[r2SCAN meta-GGA] Gd₂HfO₅ (C2/c, #15): elastic stiffness C44 = 30.2 GPa, elastic stiffness C55 = 57.3 GPa, elastic stiffness C66 = 57.4 GPa, elastic stiffness C15 = 16.8 GPa, elastic stiffness C25 = 19.6 GPa, elastic stiffness C35 = -22.8 GPa
[r2SCAN meta-GGA] orthorhombic As₂O₅: hole effective mass along [100] = 3.3 m₀, mh* (∥ c) = 18 m₀, hole effective mass along the b axis = 21 m₀
[r2SCAN shifted to the HSE06 gap] Ca₈AuP₅ (I4̄, #82): ordinary refractive index at 589 nm = 3.85, refractive index at 589 nm for light polarized along c = 3.93
[r2SCAN meta-GGA] MgIrSn₂ (Cmcm, #63): incompressibility = 108 GPa